1. GaAs, As vacancy, μ_tot(q = +1) = 0 μB, μ_tot(q = 0) = 1 μB: DD-r2SCAN (remark: one charge is never the lowest (negative U); such values missed their lab check) vertical excitation energy from the defect level to the CBM, initial charge state 0 0.87 eV, vertical emission energy for radiative capture of a hole by the defect in charge state 0 0.48 eV
2. wurtzite GaN (P63mc), Pt on Ga's site, net spin 2 μB at charge -1 and 1 μB at charge -2: DD-r2SCAN (remark: such values missed their lab check) vertical excitation energy from the defect level to the CBM, initial charge state -2 1.23 eV, vertical emission energy for radiative capture of a hole by the defect in charge state -2 2.46 eV
3. baddeleyite-type HfO2, Ru interstitial, total magnetic moment 0 μB for q = 0 and 1 μB for q = -1, metastable configuration at q = -1: DD-r2SCAN (remark: one charge is never the lowest (negative U); such values missed their lab check) vertical excitation energy from the defect level to the CBM, initial charge state -1 1.19 eV
4. sinoite (Si2N2O), O vacancy, μ_tot(q = 0) = 0 μB, μ_tot(q = -1) = 1 μB: r2SCAN meta-GGA (remark: such energies were too low in their lab check) vertical excitation energy from the defect level to the CBM, initial charge state -1 1.65 eV, vertical emission energy for radiative capture of a hole by the defect in charge state -1 3.98 eV
5. beta-Si3N4 (P63/m, #176), H interstitial next to an O interstitial, total magnetic moment 1 μB for q = -2 and 0 μB for q = -3, metastable configuration at q = -3: r2SCAN meta-GGA (remark: one charge is never the lowest (negative U); the pair isn't bound at some charges; one charge would lose its carrier to a band; such energies were too low in their lab check) vertical excitation energy from the defect level to the CBM, initial charge state -3 1.87 eV, vertical emission energy for radiative capture of a hole by the defect in charge state -3 3.12 eV
6. InGaZnO4 (P2/m), Hf on In's site next to a vacancy of O, with its cations ordered, on the In site with 6 O neighbours at a mean 2.19 Å and the O site with 1 Ga + 3 In neighbours at a mean 2.15 Å, net spin 0 μB at charge +3 and 1 μB at charge +2: HSE06 hybrid DFT (remark: one charge is never the lowest (negative U); the pair isn't bound at some charges; such energies were too low in their lab check) vertical excitation energy from the defect level to the CBM, initial charge state +2 1.35 eV, vertical emission energy for radiative capture of a hole by the defect in charge state +2 1.67 eV
7. monoclinic ZrO2, Si atom occupying a Zr lattice site, total magnetic moment 0 μB for q = 0 and 1 μB for q = -1, metastable configuration at q = -1: HISS (remark: such values missed their lab check) vertical excitation energy from the defect level to the CBM, initial charge state -1 1.20 eV
8. InP, Ga atom occupying a P lattice site, μ_tot(q = -1) = 1 μB, μ_tot(q = -2) = 0 μB: r2SCAN meta-GGA (remark: such energies were too low in their lab check) vertical excitation energy from the defect level to the CBM, initial charge state -2 0.36 eV, vertical emission energy for radiative capture of a hole by the defect in charge state -2 0.67 eV
9. monoclinic Ga2O3, As atom occupying an O lattice site, O site type: 4 × Ga at mean 2.01 Å, spin polarization 0 μB at q = +3 and 1 μB at q = +2, metastable minimum used for q = +2: HISS (remark: it has rearranged away from the named sites; one charge is never the lowest (negative U); such values missed their lab check) vertical excitation energy from the defect level to the CBM, initial charge state +2 3.32 eV
10. α-quartz SiO2 (P3221), Ir on Si's site, net spin 2 μB at charge -3 and 1 μB at charge -4: r2SCAN meta-GGA (remark: the spin is unsure; an unsure charge correction; such energies were too low in their lab check) vertical excitation energy from the defect level to the CBM, initial charge state -4 1.02 eV, vertical emission energy for radiative capture of a hole by the defect in charge state -4 5.59 eV
11. HfZrO4 (Pc, #7), W atom occupying a Hf lattice site, μ_tot(q = -3) = 1 μB, μ_tot(q = -4) = 0 μB: r2SCAN meta-GGA (remark: a lower electronic state was found; one charge would lose its carrier to a band; such energies were too low in their lab check) vertical excitation energy from the defect level to the CBM, initial charge state -4 1.00 eV
12. CuAu-I ordered InGaAs2, Tc atom occupying a Ga lattice site, μ_tot(q = +1) = 1 μB, μ_tot(q = 0) = 0 μB: r2SCAN meta-GGA (remark: such energies were too low in their lab check) vertical excitation energy from the defect level to the CBM, initial charge state 0 0.17 eV, vertical emission energy for radiative capture of a hole by the defect in charge state 0 0.13 eV, vertical optical transition energy for hole ionization at q = +1 0.25 eV
13. 4H-SiC (P63mc, #186), N interstitial, total magnetic moment 1 μB for q = 0 and 0 μB for q = -1, metastable configuration at q = -1: HSE06 hybrid DFT (remark: such energies were too low in their lab check) vertical excitation energy from the defect level to the CBM, initial charge state -1 1.80 eV, vertical emission energy for radiative capture of a hole by the defect in charge state -1 1.34 eV, vertical optical transition energy for hole ionization at q = 0 3.10 eV
14. diamond cubic Si (Fd-3m), Al on Si's site next to a vacancy of Si, net spin 2 μB at charge -1 and 1 μB at charge -2: HISS (remark: the spin is unsure; it has rearranged away from the named sites; such values missed their lab check) vertical excitation energy from the defect level to the CBM, initial charge state -2 0.38 eV, vertical emission energy for radiative capture of a hole by the defect in charge state -2 1.04 eV
15. corundum (Al2O3), Br atom occupying an O lattice site, μ_tot(q = +1) = 0 μB, μ_tot(q = 0) = 1 μB: DD-r2SCAN (remark: one charge is never the lowest (negative U); such values missed their lab check) vertical excitation energy from the defect level to the CBM, initial charge state 0 4.32 eV, vertical emission energy for radiative capture of a hole by the defect in charge state 0 5.83 eV
16. cubic In2O3, Al atom occupying an In lattice site, In site type: 6 × O at mean 2.18 Å, spin polarization 1 μB at q = +1 and 0 μB at q = 0, metastable minimum used for q = +1: HSE06 hybrid DFT (remark: the host also self-traps holes; such energies were too low in their lab check) vertical optical transition energy for hole ionization at q = +1 1.49 eV